First-principles data

Q: What does r²SCAN+rVV10//rev-vdW-DF2 give for Ru(CH2CHCHCH2)* dissociation to Ru(CH2CHCCH2)* + H* at the (10-15) surface of ruthenium (remark: this method puts whole depositions too far uphill)?
A: The ΔE_rxn (species adsorbed separately) is 0.09 eV.

Q: What does transition-state theory on ωB97M(2)//PBE0-D3(BJ) give for the gas-phase reaction SiH2Br2 + HF → SiHFBr2 + H2 (remark: not checked against measurements; the barrier from the reactants' complex may be much higher)?
A: The base-10 logarithm of the per-molecule reaction rate in s⁻¹ at 200 °C and p(co-reactant) = 100 Pa is -11.5, the base-10 logarithm of the per-molecule reaction rate in s⁻¹ at 300 °C and p(co-reactant) = 100 Pa is -8.9 and the base-10 logarithm of the per-molecule reaction rate in s⁻¹ at 400 °C and p(co-reactant) = 100 Pa is -7.1.

Q: What does DFT-LDA give for Hf0.5Zr0.5O2:Y (6.25 cat%) in the monoclinic P21/c phase with compensating V_O on 1.56% of sites (clamped to the polar phase's (111) plane at +2% biaxial strain, in its own lowest orientation, one quasi-random Hf15Zr15Y2O63 cell) (remark: not checked against measurements)?
A: The min(a_pc, b_pc, c_pc) is 4.933 Å, the intermediate edge length of the pseudocubic cell is 5.079 Å and the long-axis lattice parameter of the pseudocubic cell is 5.287 Å.

Task: estimate the HSE06 on r²SCAN geometries result for an O atom (bonded to 1 In, 1 Ga and 2 Zn; 3.96 Å from the defect) at interstitial H (charge +1; as a hydroxyl; nearest metals Zn at 2.3 Å, Ga at 2.4 Å, Zn at 2.8 Å, In at 3.0 Å and Ga at 3.1 Å) in amorphous InGaZnO4 (remark: such values missed their lab check; a learned potential made the glass; the structure isn't a minimum in HSE06; includes a lasting rearrangement of the glass).
Answer: C_Q(¹⁷O) -3.75 MHz

Task: estimate the B3LYP-D4/C-PCM result for the first transition state in the aqueous cleavage of the Sb-O bond of Sb(OH)2-OSb(OH)2 (a cluster model of the native oxide of a III-V compound of Sb) by F⁻ (3 further explicit waters, etchant at 1 mol/L, associative path; at this point: Sb-F forms).
Answer: interatomic distance r(Sb-O) for the bond to the departing group 2.008 Å, modulus of the imaginary frequency ω_i 62 cm-1, Sb···F distance for the bond being formed 2.986 Å and angle between the forming bond and the leaving-group bond 87 degrees

Task: estimate the DD-r²SCAN result for O-site C neighboring Hf-site Al in HfZrO4 [Pc] (an ordered alloy, in its lowest form at each charge) (remark: the pair may not be bound; not checked against measurements).
Answer: minimum principal component of the elastic dipole tensor, charge state -3, Fermi level at the valence band maximum (positive for expansion) 2.9 eV, median eigenvalue of P_ij for q = -3 and E_F = E_v (positive = lattice expansion) 11.2 eV and P_max(q = -3, E_F = E_VBM), largest eigenvalue of the elastic dipole tensor (positive = expansion) 20.1 eV

Q: What does DD-PBE0 on HSE06 geometries give for Ta in an interstitial position in monoclinic HfO2 (charge -2, spin 1/2, about C1 symmetry, nucleus: Hf with 7 O at 2.03 to 2.28 Å, 4.32 Å from the atom with the most spin) (remark: this charge is never the stable one)?
A: The integrated spin magnetization in the atom's Voronoi volume is 0.001 electrons.

Task: estimate the transition-state theory on r²SCAN+rVV10 (no better than guessing on published processes) result for the initial uptake of HfI4 with no inhibitor on bare copper(111) versus amorphous Ta2O5, OH coverage 4.7 nm⁻² (precursor at 10 Pa) (remark: this method missed its lab check on sticking probabilities; first steps on ideal surfaces, not a film's selectivity; one patch of a glass that a learned potential made; the slab has a lower form; this approach missed its lab check on selectivity; uptake on Cu(111) may be too high; uptake on Ta2O5 may be too high).
Answer: log10[uptake rate on Cu(111) / uptake rate on Ta2O5] at 150 °C 0.0, log10[uptake rate on Cu(111) / uptake rate on Ta2O5] at 250 °C 0.0 and log10[uptake rate on Cu(111) / uptake rate on Ta2O5] at 350 °C 0.0

Q: What does HSE06 hybrid DFT give for Si-site Cu in sinoite (Si2N2O) (charge -1, spin 1, about C1 symmetry, nucleus: N with 2 Si at 1.68 to 1.69 Å and 1 Cu at 1.91 Å, 1.91 Å from the atom with the most spin)?
A: The p-orbital spin population in the atom's PAW sphere is 0.161 electrons.

Task: estimate the RPBE//rev-vdW-DF2 result for formation of NH2* and HCl* from NH3* and Cl* on Al-terminated γ-TiAl(110) (remark: a lower minimum lies just before the saddle).
Answer: ΔE‡ from the separately adsorbed reactants 1.46 eV

Q: What does transition-state theory on r²SCAN+rVV10 (no better than guessing on published processes) give for the initial uptake of tricarbonyl(trimethylenemethane)ruthenium after the inhibitor trimethoxy(propyl)silane (100 Pa; a layer with a one-molecule gap in each cell wherever it stays) on bare Pt(111) versus amorphous SiO2 with 4.1 OH per nm² (precursor at 10 Pa) (remark: this method missed its lab check on sticking probabilities; first steps on ideal surfaces, not a film's selectivity; one patch of a glass that a learned potential made; the limits are for a further step that takes 1 s or no time; the reference surface relaxed to a lower form; the slab has a lower form; this approach missed its lab check on selectivity; uptake on Pt(111) is rough)?
A: The lower bound on the base-10 logarithm of the uptake rate on Pt(111) relative to SiO2 at 250 °C is 7.3, the lower bound on the base-10 logarithm of the uptake rate on Pt(111) relative to SiO2 at 350 °C is 7.0, the upper limit of log10 of the uptake rate on Pt(111) over that on SiO2 at 250 °C is 8.8 and the upper limit of log10 of the uptake rate on Pt(111) over that on SiO2 at 350 °C is 10.3.

Q: What does LAK + Boltzmann transport with a constant relaxation time give for CaIrSi3 [I4mm] (r2SCAN structure) (remark: the same calculation in r2SCAN missed its lab check on Hall coefficients for a constant mean free path)?
A: The ordinary Hall coefficient for B ∥ a and ω_cτ ≪ 1 at 295 K (R_H < 0 for electrons) is 2.99 ×10⁻¹⁰ m³/C, the ordinary Hall coefficient R_0 in the low-field limit (T = 295 K, H ∥ c, negative for electrons) is -0.663 ×10⁻¹⁰ m³/C and the orientationally averaged weak-field ordinary Hall coefficient at 295 K is 1.77 ×10⁻¹⁰ m³/C.